| Compound | System | Functional | Remark | Result |
|---|---|---|---|---|
| H_i in a-InGaZnO4 (quench rate 3 K/ps) | EF at CBM, ½H2 as reference state, 168-atom structure no. 2 | HISS | a learned potential made the glass; the activation energy is too high, to judge by measurements; the highest saddle's energy is only estimated | lowest formation energy plus long-range migration barrier (charge +1) 0.89 eV |
| hydrogen interstitial (H_i) in a-In-Ga-Zn-O with In:Ga:Zn = 1:2:1 | EF at CBM, ½H2 as reference state, 171-atom structure no. 4 | DD-PBE0 | a learned potential made the glass; the activation energy is too high, to judge by measurements | lowest formation energy plus long-range migration barrier (charge +1) 0.81 eV |
| H_i in a-In-Zn-O (In:Zn = 1:1) | EF at CBM, ½H2 as reference state, 162-atom structure no. 6 | r2SCAN | a learned potential made the glass; the activation energy is too high, to judge by measurements | lowest formation energy plus long-range migration barrier (charge +1) -0.23 eV |
| oxygen vacancy in amorphous mixed In–Ga oxide, metal ratio In:Ga = 1:2 | EF at CBM, ½O2 as reference state, 180-atom structure no. 6 | HSE06 (relaxed in HSE06) | a learned potential made the glass; not checked against measurements; corrected for the glass's own relaxation | lowest formation energy plus long-range migration barrier (charge +2) 4.22 eV |